Computed values

RPBE//rev-vdW-DF2 run on the reaction Rh(cyclo[C(CHCH3)CHCHCHCH])(chd)* → Rh(chd)* + cyclo[C(CHCH3)CHCHCHCH]* on Rh(100), chd: 1,3-cyclohexadiene (remark: this method puts whole depositions too far uphill; a bond is so stretched that an adsorbate may be little more than its pieces; an adsorbate's ring lies on the surface, and has nearly left its metal) finished: reaction energy with each species adsorbed separately = -0.35 eV
r2SCAN+rVV10//rev-vdW-DF2 run on the reaction PFO* → PF* + O* on Pt(111) (remark: not checked against measurements) finished: reaction energy with each species adsorbed separately = 0.59 eV
RPBE//r2SCAN+rVV10 run on hydroxylated α-Al2O3(0001) with 15.3 bridging OH/nm², reaction O-H* + O-SiHCl2* → (O)2SiHCl* + HCl (later ligand exchange; following O-H* + SiHCl3 → O-SiHCl2* + HCl; the grafted Si is bonded to one O of the surface), cell cross-section 1.37 nm² parallel to the surface (remark: not checked against measurements) finished: ΔE_rxn (separated products, best site found) = 0.10 eV
HSE06-D3(BJ)//r2SCAN+rVV10 with a ωB97M-V cluster correction run on Si(110), with one F on each top Si atom, etch step Br(g) → Br (on its neighbour Si), with the surface's Si-Si parted (the first reaction of Br• near the Si-Si chain bond of (*Si)(*SiF)2SiF), 1.25 nm² cell (remark: not checked against measurements; without the halogen atom's spin-orbit coupling) finished: ΔE from the separated reactants to the product = -1.08 eV
RPBE//r2SCAN+rVV10 run on otherwise clean Ge(001)-(2×1) surface, reaction CH3* → CH2* + H* (decomposition of an adsorbed fragment; the group's H moves to a surface Ge atom that is three or more bonds from its site) at the two atoms of one dimer (Ge-CH3 and Ge-H), cell cross-section 2.56 nm² parallel to the surface (remark: not checked against measurements; other bonds change too) finished: net energy change on reaction, ΔE = 1.12 eV
RPBE//rev-vdW-DF2 run on the reaction CF3C(O)2CC(CF3)O* → CF3C(O)CC(CF3)O* + O* on Ir(100) (remark: not checked against measurements) finished: reaction energy with each species adsorbed separately = -0.59 eV
rev-vdW-DF2 run on reaction Hf(CH3O)(MeCp)2(CH3)(NH)* → Hf(CH3O)(MeCp)2(NH)* + CH3* on Hf/N-terminated HfN(100) (remark: this method puts whole depositions too far uphill) finished: reaction energy with each species adsorbed separately = -0.98 eV
ωB97M-V//r2SCAN+rVV10 run on unpassivated GaP(110) surface, etch step (*F)(*PF)GaF2 → the surface without it + GaF3(g) (GaF3 leaving; once the site has reacted with 3 F2), simulation cell with a 1.25 nm² cross-section parallel to the surface (remark: not checked against measurements) finished: reaction energy to the separated products = 1.81 eV, reaction energy of the product desorption step = 1.86 eV